Calculated properties

## CdI2-type MgBr$_2$ (space group P$\bar{3}$m1, trigonal), point defect S$_{Br}$, -0.5% (0001) epitaxial strain, dopant fraction 1/18
PBE+D3(BJ) results
substitutional energy: 2.5 eV

## HfSe$_2$ (space group P$\bar{3}$m1, trigonal), point defect As$_{Se}$, -0.75% (0001) epitaxial strain, dopant fraction 1/18
MS2 results
remark: doubtful: it includes the strain energy of another functional's geometry
substitutional energy: 2.2 eV

## LiCuAl10O16 (space group P2/m), Zn substituting for Al (site 4 of 5), 1 in 10
r²SCAN results
substitutional energy: 3.0 eV

## ordered Hf$_{0.5}$Zr$_{0.5}$N (space group P4/mmm, tetragonal), point defect O$_{N}$ (next to 2 Hf and 4 Zr), +1% (001) epitaxial strain, dopant fraction 1/16
SevenNet-l3i5 (machine-learned potential) results
substitutional energy: -1.3 eV

## zinc-blende GaP (space group F-43m), Si substituting for Ga, 1 in 16
PET-OMat-S (machine-learned potential) results
substitutional energy: 0.7 eV

## Ti2CGe MAX phase (space group P63/mmc), V substituting for Ti, 1 in 16
vdW-DF-C09 results
remark: doubtful: it includes the strain energy of another functional's geometry
substitutional energy: 0.8 eV

## Cu$_2$AlGaO$_4$ (space group P$\bar{3}$m1, trigonal), point defect Hg$_{Cu}$, substitution level 1/8
r²SCAN results
remark: doubtful: it includes the strain energy of another functional's geometry
substitutional energy: 2.1 eV

## KRbWCl6 (space group F-43m), V substituting for W, 1 in 4
GGA-PBEsol results
substitutional energy: -2.6 eV

## ordered AlP$_{0.5}$As$_{0.5}$ (space group R3m, rhombohedral), point defect Se$_{P}$, substitution level 1/7
PET-OMAD-S (machine-learned potential) results
substitutional energy: -0.3 eV

## GeSi$_2$ (space group P$\bar{3}$m1, trigonal), point defect As$_{Ge}$, substitution level 1/8
GGA-PBE results
substitutional energy: 0.5 eV

## YScInN$_3$ (space group Imm2, orthorhombic), point defect Ti$_{Y}$, substitution level 1/5
LDA results
remark: doubtful: it includes the strain energy of another functional's geometry
substitutional energy: 0.9 eV

## IrPtCu$_2$Al$_8$ (space group C222, orthorhombic), point defect Sn$_{Al}$ (next to 11 Al, 2 Cu and 2 Ir), substitution level 1/24
GGA-PBE results
substitutional energy: 0.7 eV

## ZnNi$_3$O$_4$ (space group R$\bar{3}$m, rhombohedral), point defect Li$_{Ni}$, substitution level 1/12
r²SCAN results
remark: doubtful: it includes the strain energy of another functional's geometry
substitutional energy: -1.3 eV

## TiSnSe$_4$ (space group P3m1, trigonal), point defect Sb$_{Se}$ (site 3 of 4), substitution level 1/16
r²SCAN+D3(BJ) results
remark: doubtful
substitutional energy: 2.0 eV

## Ge3Si7 (space group Cm), Al substituting for Ge (site 2 of 2), 1 in 9
GGA-PBEsol results
remark: doubtful: it includes the strain energy of another functional's geometry
substitutional energy: 0.7 eV

## WMoTe4 (space group P-6m2), In substituting for Mo, 1 in 4
GGA-PBE results
remark: doubtful: it includes the strain energy of another functional's geometry
substitutional energy: 2.3 eV

## K$_4$PCl (space group R$\bar{3}$m, rhombohedral), point defect S$_{P}$, substitution level 1/4
GGA-PBEsol results
substitutional energy: -2.3 eV

## Ge5Si3 (space group P3m1), Sb substituting for Ge (site 5 of 5), 1 in 20
optB86b-vdW results
remark: doubtful: it includes the strain energy of another functional's geometry
substitutional energy: 0.9 eV

## In$_6$P$_5$Sb (space group P1, triclinic), point defect Si$_{P}$ (site 4 of 5), substitution level 1/15
r²SCAN results
remark: doubtful: it includes the strain energy of another functional's geometry
substitutional energy: 1.7 eV

## In$_2$GaAl$_3$N$_6$ (space group Cm, monoclinic), point defect Zr$_{In}$ (site 1 of 2), substitution level 1/6
GGA-PBEsol results
substitutional energy: -1.9 eV

## TaNbN (space group P31m), B substituting for N (site 2 of 2), 1 in 9
r²SCAN results
substitutional energy: 2.0 eV

## TaSnS2Se2 (space group Pm), Cl substituting for S (next to 2 Sn and 1 Ta), 1 in 8
optB88-vdW results
remark: doubtful: it includes the strain energy of another functional's geometry
substitutional energy: -1.1 eV

## MnBi$_2$Te$_4$, point defect Ge$_{Mn}$ in a sheet, substitution level 1/4
MACE-MPA-0+D3(BJ) (machine-learned potential) results
substitutional energy: 0.0 eV

## BiSeI (space group Pnma), S substituting for I, 1 in 8
LDA results
substitutional energy: 2.1 eV

## WMoSeTe$_3$ (space group P3m1, trigonal), point defect I$_{Te}$ (site 2 of 3), substitution level 1/12
rev-vdW-DF2 results
substitutional energy: 0.7 eV

## Li2TaNbO6 (space group R3), Pt substituting for Li (site 1 of 2), 1 in 8
GGA-PBE results
substitutional energy: 6.7 eV

## AuKCl4 (space group No. 14), substitutional platinum impurity at the gold site (Pt_Au) (site 2 of 2), 1 in 4
GGA-PBE results
substitutional energy: 0.3 eV

## Sn$_2$Ge$_2$SeTe$_3$ (space group Pm, monoclinic), point defect In$_{Sn}$ (8-fold site), substitution level 1/8
r²SCAN+rVV10 results
substitutional energy: 0.3 eV

## TaW3S8 (space group Pmm2), Bi substituting for W (site 3 of 3), 1 in 6
r²SCAN+D3(BJ) results
substitutional energy: 5.9 eV

## HfSnS$_2$Se$_2$ (space group P3m1, trigonal), point defect F$_{S}$ (next to 3 Hf), substitution level 1/8
r²SCAN+D3(BJ) results
substitutional energy: -1.3 eV

## ZrSiC$_2$ (space group R3m, rhombohedral), point defect Ga$_{Si}$, substitution level 1/7
GGA-PBE results
remark: doubtful: it includes the strain energy of another functional's geometry
substitutional energy: 1.5 eV

## K$_3$BiO$_3$ (space group P2$_1$3, cubic), point defect As$_{Bi}$, substitution level 1/4
MACE-MPA-0 (machine-learned potential) results
substitutional energy: -1.2 eV